First-principles data

tenorite (CuO) (double counting: following, bands: pbesol, kelvin: 600) was studied in PBEsol+DMFT at 600 K with no U on the anions, paramagnetic, where its mass enhancement m*/m from DFT+DMFT equals 1.14, its Sommerfeld constant per formula unit calculated within DMFT equals 2.3 mJ/(mol K²), its largest long-lived local moment of the paramagnet along a single axis from dynamical mean-field theory equals 0.07 μ_B and its largest DMFT instantaneous local moment m_inst along the spin quantisation axis equals 0.63 μ_B.
Within PBEsol+DMFT at 600 K with a fixed double counting, paramagnetic, Al8Pd2NiCoFe4 (P4/mmm) is found to have a mass enhancement m*/m from DFT+DMFT of 2.16, a Sommerfeld constant per formula unit calculated within DMFT of 49.7 mJ/(mol K²), a largest DMFT instantaneous local moment m_inst along the spin quantisation axis of 1.88 μ_B and a largest long-lived local moment of the paramagnet along a single axis from dynamical mean-field theory of 0.95 μ_B.
Within PBEsol+DMFT at 600 K, paramagnetic, ThMnN3 (Pm-3m) is found to have a mass enhancement m*/m from DFT+DMFT of 2.97, a Sommerfeld constant per formula unit calculated within DMFT of 41.4 mJ/(mol K²), an instantaneous on-site magnetic moment m_inst (DMFT) of 2.48 μ_B, a long-time μ_loc (DMFT) of 1.82 μ_B and a PM-state E_gap (DMFT) of 0.0 eV.
Nb3TiYCa3O12 (Pc) (double counting: following, bands: pbesol, kelvin: 600) was studied in PBEsol+DMFT at 600 K, paramagnetic (remark: with its metals' d counts shifted unequally), where its mass enhancement m*/m from DFT+DMFT equals 1.65 and its Sommerfeld constant per formula unit calculated within DMFT equals 39.9 mJ/(mol K²).
Within PBEsol+DMFT at 600 K with a fixed double counting, paramagnetic, TlCu3Ti2S5 (Cmcm) (double counting: fixed, bands: pbesol, kelvin: 600) is found to have a mass enhancement m*/m from DFT+DMFT of 2.08, a Sommerfeld constant per formula unit calculated within DMFT of 59.3 mJ/(mol K²), a largest long-lived local moment of the paramagnet along a single axis from dynamical mean-field theory of 0.86 μ_B and a largest DMFT instantaneous local moment m_inst along the spin quantisation axis of 1.62 μ_B.
Within PBEsol+DMFT at 600 K with a fixed double counting, paramagnetic, FeRu2 (Cmcm) (double counting: fixed, bands: pbesol, kelvin: 600) is found to have a mass enhancement m*/m from DFT+DMFT of 1.77, a Sommerfeld constant per formula unit calculated within DMFT of 12.8 mJ/(mol K²), a largest long-lived local moment of the paramagnet along a single axis from dynamical mean-field theory of 0.98 μ_B and a largest DMFT instantaneous local moment m_inst along the spin quantisation axis of 2.13 μ_B.